First-principles data

Task: estimate the DFT-PBEsol result for Zn2SSe (P-4m2, tetragonal) (under 1.5 GPa pressure).
Answer: volume per atom 20.4 Å^3/atom

Task: estimate the DFT (r2SCAN) result for In2GaTe3 (P-3m1) (-2% biaxial strain in the (0001) plane).
Answer: phonon-induced electrical resistivity parallel to the basal plane at 300 K 29.11 uOhm cm, c-axis electron-phonon resistivity at 300 K 27.81 uOhm cm, e-ph coupling constant 0.716 and electron mean free path λ (300 K) 5.382 nm

Q: What does DFT (r2SCAN) give for K3ZnF6 (P-1, triclinic) (-3% equibiaxial strain in (001)) (remark: without LO-TO splitting)?
A: The highest phonon wavenumber at q = 0 (without LO–TO splitting) is 469 cm-1.

Q: What does DFT-PBEsol give for CrCdInF6 (P312, trigonal)?
A: The calculated E_g is 1.70 eV.